Calculated properties

1. InGaZnO<sub>4</sub> (amorphous, quench rate = 3 K/ps), O atom (bonded to 2 Ga and 1 Zn; 2.97 Å from the defect) at an O vacancy holding one H (charge -1; as H on metal; the missing O was bonded to 2 Ga and 2 Zn; nearest metals Zn at 1.3 Å, Zn at 1.6 Å, Ga at 2.3 Å, In at 2.8 Å and Ga at 3.2 Å): r²SCAN (remark: such values missed their lab check; a learned potential made the glass; it may ionize in a larger cell; metals trap two of the electrons, and in HSE06 such forms are almost never as stable as charge +1) quadrupole coupling C_Q of ¹⁷O 3.80 MHz, field-gradient asymmetry η 0.63